r2SCAN meta-GGA predicts that full-Heusler ZrCo2Ga (Fm-3m) has a cell volume per atom of 13.7 Å³/atom. DFT (PBEsol) predicts that Si3Ge6C (R3m) has a cell volume per atom of 19.7 Å³/atom. r2SCAN meta-GGA predicts that Ir3Pd5 (P4/mmm) has a cell volume per atom of 14.7 Å³/atom. r²SCAN+rVV10 predicts that MoVTe4 (P-3m1) has a cell volume per atom of 26.0 Å³/atom.